First-principles data

Within r2SCAN+rVV10, RbLuMnS3 (Cmcm) is found to have an electron mass (along c) of 1.9 m_e, an electron mass (along a) of 2.3 m_e and an electron mass (along b) of 20 m_e. ZrSc₃Ag₃S₈ (R-3m, No. 166) was studied in r²SCAN, where its electron mass (in the ab plane) equals 1.0 m_e and its electron mass (along c) equals 1.9 m_e. Within r²SCAN, Li4SrAs2 (R-3m) is found to have an electron mass (in the ab plane) of 0.54 m_e and an electron mass (along c) of 0.31 m_e. Within r²SCAN, HfSbH (P-6m2, No. 187) is found to have an electron mass (in the ab plane) of 0.47 m_e and an electron mass (along c) of 0.49 m_e.